Hf4GaAsN2 (space group P-6m2)
functional: PET-OMAD-S (machine-learned potential)
remark: without LO-TO splitting
top zone-centre optical mode: 502 cm⁻¹

Mg3Ag12Al (space group P4/mmm), Al_{i} (q = 0), relative to the pure elements, supercell of 32 atoms
functional: MACE-MPA-0 (machine-learned potential)
formation energy: 1.93 eV